First-principles data

W2Se3Te [P-6m2], neutral vacant W site (site 1 of 3), 36-atom supercell, elemental reference states | r²SCAN+rVV10 | ΔEf: 5.06 eV
MgCr5Se8 [I-4m2], S substituting for Se (next to 4 Cr), 1 in 16 | HSE06 | cell spin magnetic moment: 32 μ_B | highest spin moment of any atom: 3.612 μ_B
(010) Ga3Al2P2Sb3 surface [Cm], 8.3 Å thick | OFR2 | electron affinity: 3.98 eV
Sr2Pt3NiAl4 [C222], Hf substituting for Sr, 1 in 6 | r2SCAN | unit cell dimension a: 6.057 Å | lattice parameter b: 6.120 Å | c-axis length: 10.14 Å | mean distance between the dopant and its 17 nearest neighbours: 3.253 Å | ΔV_atom/V_atom: -2.692 %
Zr4ZnGa [I422] | r2SCAN | DOS within ~0.4 eV of EF: 0.936 states/eV per atom
MgTi2Sn [P4/mmm], Pb substitutional on Mg, x_Pb = 12.5% | r2SCAN | DOS within ~0.4 eV of EF: 0.870 states/eV per atom
NbCr [Pm-3m] | PBEsol (remark: without LO-TO splitting) | highest phonon wavenumber at q = 0 (without LO–TO splitting): 280 cm⁻¹
NiTi2O5 [Cmcm], neutral vacant O site (next to 2 Ni and 2 Ti), simulation box of 48 atoms | CAM-B3LYP | computed gap between the highest occupied and lowest unoccupied levels: 3.036 eV | cell spin magnetic moment: 10 μ_B | highest spin moment of any atom: 1.726 μ_B
Na2AgAsS4 [I-4] | HSE06 | E_f: -0.61 eV per atom
Sc4S4Se [P-1] | r2SCAN | unit cell dimension a: 3.718 Å | lattice parameter b: 6.495 Å | c-axis length: 8.302 Å | crystallographic density Dx: 3.503 g/cc | mean nearest-neighbour distance: 2.562 Å | mean separation ⟨d⟩ between sulfur and its 4 closest neighbors: 2.584 Å
HfTaSe [P4/nmm] | optB86b-vdW | DOS within ~0.4 eV of EF: 0.575 states/eV per atom
TaAu2Cu [P4mm], (110) surface, 4.1 Å film | r²SCAN+SOC | DOS within ~0.2 eV of EF: 0.745 states/eV per atom
Hf2Ti2N [Cmmm] | HSE06 | computed bandgap energy: 0.00 eV
Ga3Al2P3Sb2 [R3m] | PBEsol | E_f: -0.25 eV per atom
RuCo2Cu [I-4m2] | PBEsol (remark: doubtful) | DOS within ~0.2 eV of EF: 1.365 states/eV per atom | average Fermi velocity: 2.438 10⁵ m/s | spin polarization near the Fermi level: 0.37 % | VRH shear modulus G: 114.3 GPa | Hill-averaged Young's modulus: 294.8 GPa | c11: 327.9 GPa
(100) AgIBr2 surface [C2/m], 7.4 Å thick | PBEsol | specific surface energy: 0.08 J m-2
(100) LaPdGe2Si surface [I4mm], 6.7 Å thick | HSE12s (remark: doubtful: it includes the strain energy of another functional's geometry) | specific surface energy: 0.93 J m-2
HfPtSe2Te2 [P-3m1], neutral Se-on-Hf antisite, 24-atom cell | r²SCAN+rVV10 (remark: doubtful) | DOS within ~0.4 eV of EF: 0.203 states/eV per atom
Sc2Te3 [P-1], neutral Cu interstitial, 30-atom cell, Te-rich growth conditions | r²SCAN+D3(BJ) (remark: doubtful: it includes the strain energy of another functional's geometry) | ΔEf: 0.77 eV
(010) HgGeSe surface [P21/m], 9.9 Å thick | HSE06 | ionization energy: 4.49 eV
BaRhCu2 [R3m], neutral vacant Rh site, 32-atom supercell, elemental reference states | r2SCAN | ΔEf: 0.88 eV
KAgCO3 [Pcca], neutral O interstitial, 24-atom cell | r2SCAN | displacement d_max of the most displaced host atom: 0.374 Å
Ge3Si2C [Cm] | N12 | R at 589 nm: 39.51 % | n(589 nm): 4.340 | extinction coefficient k at 589 nm: 0.430 | n(193 nm): 1.123 | extinction coefficient k at 193 nm: 2.861
HfZrRuRh [F-43m], neutral vacant Hf site, simulation box of 32 atoms | r²SCAN+SOC | DOS within ~0.4 eV of EF: 0.632 states/eV per atom